{"compound": "CoPt", "space_group": "#164", "system": "(0001)-plane biaxial strain: -0.5%", "method": "PBEsol+DMFT", "largest lasting moment of a d shell in the paramagnet [μB]": 1.218, "largest instantaneous moment of a d shell [μB]": 1.774, "mass enhancement of the quasiparticles": 2.608}
{"compound": "Co2PdNi4", "space_group": "I4mm", "method": "PBEsol+DMFT", "largest lasting moment of a d shell in the paramagnet [μB]": 1.415, "largest instantaneous moment of a d shell [μB]": 1.807, "mass enhancement of the quasiparticles": 2.859}